{"formula": "h-BN", "sg": "P6₃/mmc", "case": "beryllium incorporated on the boron sublattice paired with beryllium incorporated on the boron sublattice, at the measured lattice, charge -1, spin 1/2, about C2 symmetry, nucleus: N with 3 B at 1.43 to 1.47 Å, 2.44 Å from the atom with the most spin, mean of 2 alike", "xc": "r2SCAN on HSE06 geometries", "remark": "in a test radical the isotropic part was over 25% off the all-electron value", "¹⁴N isotropic hyperfine coupling constant [MHz]": 3.94, "¹⁴N dipolar HFCC A_dip (A∥ = A_iso + 2A_dip) [MHz]": 2.05}